compound, symmetry, case, functional, mean atomic volume [A^3/atom]
PdCoOS, R3m, "ε_[0001] = +1.2%, uniaxial", DFT (PBEsol), 12.6